Simulation summary

CdZn2S3 in I-4m2, -1.5% biaxial strain in the (001) plane by HSE06 hybrid DFT → calculated band gap 2.77 eV
VTaC in #157 by HSE06 hybrid DFT → calculated band gap 0.00 eV
cristobalite-type PNO in #24, +1.6% [100] uniaxial strain, lateral dimensions fixed by RS-DDH → calculated band gap 8.18 eV
In3Ag4Sn in #187 by AM05 → calculated band gap 0.00 eV
GaPt5P in #123, uniaxial [110] strain of -3% by HSE06 hybrid DFT → calculated band gap 0.00 eV
InRhIrTi in #119, +1% biaxial (001) strain at constant perpendicular cell length by DFT (PBEsol) → calculated band gap 0.00 eV
Ca2ZnO3 in Cc by HSE06 hybrid DFT → calculated band gap 4.11 eV
HgBiP in P3m1, on the lattice of HgSbP by DFT (PBEsol) → calculated band gap 0.00 eV
In2Sr in #74 by DFT (PBEsol) → calculated band gap 0.00 eV
V2HfO7 in #205 by HSE06 hybrid DFT → calculated band gap 4.12 eV
AlAg4 in #71, under 10 GPa pressure by AM05 → calculated band gap 0.00 eV
Nb2V3Fe in R-3m by MS1 → calculated band gap 0.00 eV